Nb2TaTiSi2 (space group Immm) by HSE03 (remark: doubtful: the cell and its end members may not have kept one structure) -> excess enthalpy over a mechanical mixture of I4/mmm NbTiSi and I4/mmm NbTaSi -13.90 meV atom⁻¹
Nb4Si4Ta3Ti (space group C2/m) by r²SCAN+SOC (remark: doubtful: the cell and its end members may not have kept one structure) -> excess enthalpy over a mechanical mixture of I4/mmm NbTiSi and I4/mmm NbTaSi -3.299 meV atom⁻¹